With PBEsol, we obtain for a (1 1 0) slab of full-Heusler TiMn2Al (4.2 Å thick) (remark: doubtful) a surface energy of 2.4 J/m². With MS-PBEl, we obtain for a (1 1 0) slab of Heusler YAg2In (7.3 Å thick) a work function of 3.7 eV. Calculations on a (0 0 1) slab of Hf5Bi4 [I4/m] (7.6 Å thick) with PBEsol yield a density of states within about 0.2 eV of the Fermi level of 0.926 states/eV per atom. With PBEsol, we obtain for In substituting for Ag in Ca5Ag2Cd [Fmmm] (1 in 8) a substitution energy of -0.1 eV. Calculations on a gallium-on-tin substitution in ordered Sr0.5Ca0.5Ni2Sn [P-6m2] (1 out of 8) with HSE06 yield a substitution energy of 0.2 eV. Calculations on the (101) surface of CoSn2 [I4/mcm] (6.1 Å film) with r²SCAN+rVV10 yield a calculated band gap of 0.0 eV. Calculations on Pt substituting for Hf (site 2 of 3) in Hf3ZrS7Se [Pm] (1 in 6) with r²SCAN+D3(BJ) yield a lattice constant a of 6.290 Å, a lattice constant b of 3.633 Å, a lattice constant c of 11.79 Å, a mean distance from the doped site to its 6 nearest neighbours of 2.441 Å and a change in volume per atom of -1.836 %. Calculations on a (0 0 1) slab of AuSn4Sb [C2/c] (11.8 Å thick) with r²SCAN yield a density of states within about 0.2 eV of the Fermi level of 0.443 states/eV per atom. Calculations on a neutral nickel-site vacancy (12-fold site) in dinickel silicide (Ni2Si) [Pmmn] (supercell size: 36 atoms, chemical potential limit: Si-rich) with PET-OMAD-S (machine-learned potential) yield a formation energy of 0.3 eV. With LDA, we obtain for the (100) surface of Cd3Zn2S3Te2 [I-4m2] (8.4 Å film) an electron affinity of 4.4 eV. Calculations on a (0001) slab of Pd3In [P6_3/mmc] (6.8 Å thick) with r²SCAN+rVV10 yield a work function of 4.9 eV. Calculations on CuAl6 [I4/mmm] with PBEsol yield a density of states within about 0.4 eV of the Fermi level of 0.346 states/eV per atom.